First-principles data

hybrid DFT (HSE06) gives a silver-for-nickel substitution (Ag$_{\mathrm{Ni}}$) (site 2 of 2) in Al$_5$Ni$_4$Ti (space group P4/mmm) (1 in 16) a density of states N(E) averaged over approximately E$_F$ ± 0.4 eV of 0.343 states/eV per atom.
HISS predicts that the (010) surface of Ru3Co2Ni2 (space group Cm) (5.1 Å film) (remark: doubtful: the run may have ended in a false, metastable or unconverged electronic or spin state) has a density of states N(E) averaged over approximately E$_F$ ± 0.2 eV of 0.244 states/eV per atom, a spin polarization P close to the Fermi level of -8.37 % and a largest local spin magnetic moment μ$_{spin}$ of 2.432 μ_B.
DFT-PBEsol gives Nb$_{10}$Ti (001) (space group C2/m) (18.5 Å film) a density of states N(E) averaged over approximately E$_F$ ± 0.2 eV of 1.450 states/eV per atom.
OFR2 gives Ga2CrAlO6 (space group R3) a CBM effective mass of 0.39 m0.
DFT-PBEsol predicts that a neutral missing nickel atom (V$_{\mathrm{Ni}}$) in SnNiNb (space group F$\bar{4}$3m) (24-atom cell) has a density of states N(E) averaged over approximately E$_F$ ± 0.4 eV of 0.805 states/eV per atom.
DFT-PBEsol predicts that Ni$_6$ScGe$_4$ (space group P$\bar{6}$m2) has a density of states N(E) averaged over approximately E$_F$ ± 0.4 eV of 0.510 states/eV per atom.
hybrid DFT (HSE06) predicts that In4PAs3 (space group Cm) has a calculated smallest valence-to-conduction band gap at the same k-point of 0.604 eV.
HISS predicts that a (110)-oriented slab of PdBaTe (about 11 Å thick (on the ordered crystal's own axes), with Ca for the outermost Ba) has an EA of 3.17 eV.
DFT-PBEsol gives a neutral helium interstitial (He$_{\mathrm{i}}$) in FeNaCs$_2$Br$_6$ (space group I4/mmm) (30-atom cell, from the pure elements) (remark: not the ground state) a defect formation energy of 0.39 eV.
DFT (r2SCAN) predicts that BaSrPbF6 (space group Imm2) has a hole effective mass (harmonic mean over directions) of 3.122 m0, a modulus of rigidity (Hill average) of 27.18 GPa, a Young's modulus (Voigt–Reuss–Hill average) of 72.30 GPa, a Ba$_2$PbF$_6$–Sr$_2$PbF$_6$ mixing energy (Immm endmembers as reference) of 5.597 meV atom⁻¹, a Voigt-Reuss-Hill Poisson ratio ν$_{VRH}$ of 0.330 and a v$_L$ (polycrystal) of 4.340 km s⁻¹.
DFT (r2SCAN) predicts that a neutral Al vacancy (site 1 of 2) in Ga2Al4P3Sb3 (space group P-4m2) (24-atom cell) (remark: doubtful: the moment doesn't fit the electron count, so bands are partly filled on this k-mesh) has a total magnetization of the cell of 0.704 μ_B and a largest local spin magnetic moment μ$_{spin}$ of 0.091 μ_B.
r²SCAN+D3(BJ)-ATM predicts that a neutral oxygen interstitial (O$_{\mathrm{i}}$) in ordered Hf$_{0.875}$Ti$_{0.125}$C (space group P4/mmm) (32-atom cell) (remark: doubtful: the average over energy may be far from the value at the Fermi level itself, and can even change the other way) has a density of states N(E) averaged over approximately E$_F$ ± 0.4 eV of 0.115 states/eV per atom.